Simulation summary

r2SCAN+rVV10 gives BFeLa (space group No. 129) a resistivity times mean free path along worst axis of 323 ×10⁻¹⁶ Ω m².